Calculated properties

Within DFT (r2SCAN), PdTa7 in No. 200 is found to have an atomic volume of 17.9 Å3/atom.
Within DFT-PBEsol, Mo3HfN4 in No. 12 (ε_[001] = -3%, uniaxial) is found to have a computed energy band gap of 0.00 eV.
In5C3As in No. 186 was studied in DFT (r2SCAN), where its mean density of states in a window of roughly ±0.4 eV centred on EF equals 0.111 states/eV per atom.
Within PET-MAD-S 1.6 (machine-learned potential), Ge6Se5Te in No. 12 (ε_[100] = +3%, uniaxial) (remark: doubtful: the cells may differ in a second way, such as a distortion that only some of them made, so their differences needn't come from the stated change) is found to have an elastic strain energy of 4.374 meV/atom and a uniaxial normal stress (compression negative) of 0.797 GPa.
CrZr8 in No. 139 was studied in MACE-MPA-0 (machine-learned potential) (remark: without LO-TO splitting), where its highest phonon wavenumber at q = 0 (without LO–TO splitting) equals 136 cm^-1.
Within hybrid DFT (HSE06), Al4Zn3La2Mg in No. 115 is found to have a formation energy of -0.43 eV atom⁻¹.
Within DFT-PBEsol, Au3PS4 in No. 121 is found to have a formation energy of 0.03 eV atom⁻¹.
Al5Mn2V in No. 139 was studied in DFT-PBEsol, where its total magnetic moment per atom equals 0.51 μB/atom.
Ge2Sn4Se5Te in No. 156 was studied in DFT (r2SCAN), where its atomic volume equals 27.2 Å3/atom.
Within PBEsol+U, Ba3ZnP2O in P4/mmm is found to have an effective mass of electrons of 0.45 m0.
Within DFT-PBEsol, Ta2Co3Si in P63/mmc is found to have a C33 of 496.3 GPa, a C44 of 103.1 GPa, a Poisson's ratio (Voigt–Reuss–Hill average) of 0.283, a longitudinal wave speed cL in a polycrystal of 5.958 km s⁻¹, a polycrystalline shear wave velocity of 3.279 km s⁻¹ and a ΘD (elastic) of 470.4 K.
YBiO4 in I41/amd (-0.8% biaxial strain in the (001) plane) was studied in PET-OMat-S (machine-learned potential), where its atomic volume equals 15.9 Å3/atom.
InFe2U in No. 225 was studied in MACE-MPA-0 (machine-learned potential), where its atomic volume equals 16.9 Å3/atom.
Within DFT (r2SCAN), Cd2SeTe in No. 160 is found to have a shear modulus (VRH average) of 14.66 GPa, an aggregate Young's modulus Y (VRH) of 39.67 GPa, a C11 of 69.28 GPa, a C12 of 35.02 GPa and a C13 of 31.09 GPa.
AlGaSe2 in No. 140 (+1.5% equibiaxial strain in (001)) was studied in SCAN+rVV10, where its elastic strain energy equals 1.757 meV/atom and its ⟨σ∥⟩ (tension positive) equals 0.927 GPa.
Within DFT (r2SCAN), CuPt5 in No. 65 is found to have a formation energy of -0.10 eV atom⁻¹.
SnIn2C in No. 194 was studied in hybrid DFT (HSE06), where its lowest zone-center optical phonon frequency (negative if imaginary) equals 32.85 cm^-1.
Within DFT (LDA), Sc4AsSe4 in No. 12 is found to have a formation energy of -1.80 eV atom⁻¹.
Within DFT (r2SCAN), Mn3CuAl4 in Pmmm (-1.2% biaxial strain in the (001) plane) is found to have a mean density of states in a window of roughly ±0.2 eV centred on EF of 0.530 states/eV per atom, a spin polarization near the Fermi level of -38.51 % and a highest spin moment of any atom of 2.554 μB.
Al4Ru6SiGe in No. 12 ([100] axis strained by +1%, remaining dimensions unchanged) was studied in DFT (LDA), where its mean density of states in a window of roughly ±0.4 eV centred on EF equals 0.580 states/eV per atom.
Hg4La2Ba in No. 71 was studied in SevenNet-l3i5 (machine-learned potential), where its incompressibility equals 38 GPa.
Within MACE-MPA-0 (machine-learned potential), CoLa2PbSrTe2O12 in No. 146 is found to have an incompressibility of 100 GPa.
B2 rhodium aluminide in No. 221 (-1% equibiaxial strain in (110)) was studied in DFT (r2SCAN), where its ρ equals 8.275 g/cc, its average distance from each atom to its closest neighbor equals 2.553 Å, its minimum first-shell coordination distance d_min of Al equals 2.553 Å, its maximum distance from Al to its first-shell neighbors equals 2.583 Å and its strain perpendicular to the (110) plane equals 0.733 %. When unstrained RhAl (Pm-3m) is measured, the density is 8.1 g/cm³ (X-ray).
Al3Pu in No. 221 was studied in PET-OMat-S (machine-learned potential), where its atomic volume equals 19.3 Å3/atom.